[r²SCAN+rVV10] CH₃N₅OZn [Pbcm]: electron mass within layers = 2.9 m_e, electron density of states mass = 2.9 m_e, effective density of conduction states at 300 K = 1.3e+20 per cm³, distance to the next conduction band = 0.02 eV, hole mass = 4.5 m_e, hole mass within layers = 3.9 m_e